Computed values

reduced-density amorphous InGaZnO4 (ρ = 5.53 g cm⁻³), In atom (bonded to 5 O at 2.01 to 2.27 Å), no defects, quench #5 / DFT (r2SCAN) (remark: such values missed their lab check, which had only other elements; a learned potential made the glass) / ¹¹⁵In quadrupole coupling C_Q (eQV_zz/h): -254 MHz / EFG asymmetry parameter η: 0.88